DFT-PBEsol predicts that the band of the C-H stretch of CH3 bonded to N (the 3rd highest in wavenumber of 3 such; one mode per cell) at the reacting site after the step Hf(NMe2)4 → Hf(NMe2)3* + NMe2* on clean p(2×2)-reconstructed Ge(100) surface with asymmetric dimers (1.3 nm² per periodic cell) (remark: another conformer than in r2SCAN+rVV10; the product may have lower forms) has a mean bond length ⟨r⟩ of the stretching bonds of 1.114 Å.
r2SCAN+rVV10 predicts that the band of the antisymmetric Hf-Cl stretch of Cl bonded to Hf (one mode per cell) at the reacting site before the step O-HfCl3* + iPrOH → O-HfCl2(OiPr)* + HCl (earlier: HfCl4 binds at O-H and loses Cl as HCl) on alpha-cristobalite SiO₂ (101) surface carrying 4.9 × 10¹⁴ single silanols/cm² (1.6 nm² per periodic cell) has a mean bond length ⟨r⟩ of the stretching bonds of 2.367 Å and a longitudinal interatomic force constant (Cartesian IFC) of the bond of 12.0 eV/Å².
DFT-PBEsol gives the band of the Si-H stretch of SiH3 bonded to Si (one mode per cell) at the reacting site after the step Si2H6(g) → SiH3* + SiH3* (at two bonded surface atoms (bare Si and bare Ge)) on otherwise H-covered Si(110) (1.3 nm² cell) (remark: the product may have lower forms) a mean bond length ⟨r⟩ of the stretching bonds of 1.496 Å.
r2SCAN+rVV10 predicts that the band of the C-N stretch of N bonded to C and Mo (mixed with the Mo-N stretch of N bonded to C and Mo; the higher in wavenumber of 2 such; one mode per cell) at the reacting site after the step N-H* + Mo(NtBu)2(NMe2)2 → N-Mo(NtBu)2(NMe2)* + HNMe2 on β-Si3N4(0001) with 6.0 NH2 and 6.0 NH per nm² (1.5 nm² cell) (remark: the product may have lower forms) has a mean bond length ⟨r⟩ of the stretching bonds of 1.437 Å, a longitudinal interatomic force constant (Cartesian IFC) of the bond of 16.5 eV/Å² and a fraction of the band's vibrational character from the assigned motion of 50 %.
DFT-PBEsol predicts that the band of the Ga-O stretch of OH bonded to Ga (one mode per cell) at the reacting site before the step O-H* + O-Si(SiCl3)Cl2* → (O)2Si(SiCl3)Cl* + HCl (earlier: Si2Cl6 binds at O-H and loses Cl as HCl; SiCl3 = trichlorosilyl) on OH-terminated amorphous InGaZnO₄ (6.9 OH nm⁻²) (1.2 nm² per periodic cell) (remark: one small patch, and a learned potential made the glass) has a mean bond length ⟨r⟩ of the stretching bonds of 1.827 Å.
rev-vdW-DF2 predicts that the band of the S-H stretch of weakly hydrogen-bonded SH2 bonded to Zn (the lower in wavenumber of 2 such; one mode per cell) at the reacting site before the step S-H* + MoO2Cl2 → S-MoO2Cl* + HCl on zinc-blende ZnS(110) with 1 ML of H₂S (one per surface Zn), one-third dissociated into SH and H (1.2 nm² per periodic cell) has a mean bond length ⟨r⟩ of the stretching bonds of 1.383 Å.
r2SCAN+rVV10 gives the band of the C-H stretch of CH3 bonded to N (the 7th highest in wavenumber of 7 such; one mode per cell) at the reacting site after the step Ta(NMe2)5 → Ta(NMe2)4* + NMe2* on bare (0001)-oriented Ru (1.0 nm² per periodic cell) (remark: the product may have lower forms) a mean bond length ⟨r⟩ of the stretching bonds of 1.118 Å and a longitudinal interatomic force constant (Cartesian IFC) of the bond of 23.2 eV/Å².
r2SCAN+rVV10 predicts that the band of the antisymmetric C-H stretch of CH3 bonded to three Mo (one mode per cell) at the reacting site after the step Pt(MeCp)Me3 → Pt(MeCp)Me2* + Me* on bare (110)-oriented Mo (1.1 nm² per periodic cell) (remark: other bonds also changed, which the equation doesn't show; the product may have lower forms) has a mean bond length ⟨r⟩ of the stretching bonds of 1.127 Å and a longitudinal interatomic force constant (Cartesian IFC) of the bond of 22.3 eV/Å².